DFT results

According to DFT (PBEsol), Zr₄Ta₂Si₅ (C2/m) has a computed E_g of 0.00 eV.
According to revTPSS, IrNiGe₂Si₂ (R3̄m) has a density of electronic states g(E) within roughly 0.4 eV on either side of the Fermi level of 0.314 states/eV per atom.
According to DFT (PBEsol), a (100) slab of NiAlNO (P4/nmm) (7.1 Å thick film) has a γ_surf of 0.88 J/m².
At the SOGGA level, the V_Ta⁰ defect (site 3 of 3) in Ta₃WS₇Se (Cm) (supercell of 36 atoms) shows a density of electronic states g(E) within roughly 0.4 eV on either side of the Fermi level of 0.506 states/eV per atom.
At the HSE06 hybrid DFT level, a (110) slab of VPd₂Cu (P4/mmm) (7.7 Å thick film) shows a computed E_g of 0.00 eV.
At the r2SCAN+D3(BJ)-ATM level, the V_As⁰ defect (next to 2 Ga and 2 In) in ordered In₀.₄Ga₀.₆P₀.₂As₀.₈ (Cm) (supercell of 30 atoms) shows a net spin magnetic moment per cell of 1 Bohr magnetons and a largest atomic spin magnetic moment of 0.190 Bohr magnetons.
According to r2SCAN meta-GGA, a slab cut parallel to the (100) plane of Pd₂Zn₅ (approx. thickness 13 Å, Hg instead of the outermost Zn) has a density of electronic states g(E) within roughly 0.2 eV on either side of the Fermi level of 0.334 states/eV per atom.
At the DFT (PBEsol) level, the Cuᵢ⁰ defect in K₂AlH₅ (P4/mmm) (supercell of 32 atoms) (remark: doubtful: the moment doesn't fit the electron count, so bands are partly filled on this k-mesh) shows a net spin magnetic moment per cell of 0.852 Bohr magnetons and a largest atomic spin magnetic moment of 0.030 Bohr magnetons.
According to DFT (PBEsol), a (101) slab of Co₈Al (I4/mmm) (9.4 Å thick film) has a computed E_g of 0.00 eV.
At the HISS level, the (110) surface of NbW2Mo4 (I4mm) (11.1 Å film) (remark: doubtful) shows a density of electronic states g(E) within roughly 0.2 eV on either side of the Fermi level of 0.505 states/eV per atom.
According to r2SCAN+D3(BJ)-ATM, the As_S defect (site 4 of 4) in RbSbS₂ (P1̄) (1/16 substitution) has a computed HOMO-LUMO energy gap ΔE_HL of 0.699 eV.
According to MACE-MPA-0 (machine-learned potential), a neutral Se vacancy (next to 3 Cd and 1 Mg) in MgCd6ZnSe8 (I-4m2) (32-atom cell, from the pure elements) has a ΔE_f of 2.85 eV.
According to r2SCAN meta-GGA, a (112̄0) slab of ordered Mg₀.₂₅Hg₀.₇₅Se₀.₂₅Te₀.₇₅ (R3m) (9.1 Å thick film) has a computed E_g of 1.26 eV.
According to r2SCAN meta-GGA, Hg substituting for Ag in YAgS2 (P2/m) (1 in 8) has a largest atomic spin magnetic moment of 0.238 Bohr magnetons.
According to DFT (PBEsol), Zr substituting for Ta in K3ScTa2O9 (P-3m1) (1 in 6) has a substitution energy of 1.65 eV.
According to r2SCAN meta-GGA, a (100) slab of FeCo₅Zn₂ (I4/mmm) (3.9 Å thick film) has a net spin moment of 1.45 μB/atom.
At the r2SCAN meta-GGA level, hexagonal close-packed Ru shows an a of 2.702 Å and a cell length c of 4.265 Å. Experiment gives it a = 2.706 Å (hexagonal, 293 K).
At the HSE12 level, ordered Hf₀.₅Zr₂.₅Ru₂ (P4/mmm) shows a density of electronic states g(E) within roughly 0.4 eV on either side of the Fermi level of 0.355 states/eV per atom.
At the r2SCAN+rVV10 level, the Ga_Fe defect in Heusler FeCo₂Ge (1/8 substitution) shows a density of electronic states g(E) within roughly 0.4 eV on either side of the Fermi level of 0.204 states/eV per atom, a near-E_F spin polarization of 48.55 %, a net spin magnetic moment per cell of 43 Bohr magnetons and a largest atomic spin magnetic moment of 3.116 Bohr magnetons.
According to MACE-MPA-0 (machine-learned potential), ThPbBr₆ (P3̄1c) has a formation enthalpy of -1.62 eV per atom.
At the r2SCAN meta-GGA level, the Hᵢ⁰ defect in SnGe₆ (R3̄m) (42-atom cell, Ge-rich growth conditions) shows a ΔE_f of 1.37 eV.
According to HSE06 hybrid DFT, the Rh_Be defect in beta-BeO (1/16 substitution) has a computed largest gap near E_F of 3.333 eV, a computed HOMO-LUMO energy gap ΔE_HL of 3.333 eV and a net spin magnetic moment per cell of 3 Bohr magnetons. When undoped BeO (P63mc) is measured, the band gap is 10.59 eV (ground-state structure, not zinc-blende).
According to HSE06 hybrid DFT, the (110) surface of Ge2Si3 (C2/c) (14.0 Å film, hydrogen-capped) has a z_max − z_min of the non-H nuclei in the slab of 13.34 Å and a shortest distance between non-H atoms of 2.336 Å.
According to DFT (PBEsol), the Ru_Ni⁰ defect in Y₂RuNiGa₄ (Amm2) (32-atom cell, chemical potentials of the pure elements) has a ΔE_f of 0.61 eV.